## amorphous InGaZnO4, O atom (neighbours Ga at 1.97 Å (which has 5 O), In at 2.06 Å (5 O), Ga at 2.17 Å (5 O), In at 2.22 Å (6 O)), defect-free, quenched sample 8, 1 eV broadening, energy scale calibrated to ZnO's measured peak
r2SCAN with a full core hole results
remark: not checked against measurements; a learned potential made the glass
peak cross-section of the O K-edge absorption (1st of 3 peaks): 1.44 Mb
peak cross-section of the O K-edge absorption (2nd of 3 peaks): 0.53 Mb
peak cross-section of the O K-edge absorption (3rd of 3 peaks): 0.72 Mb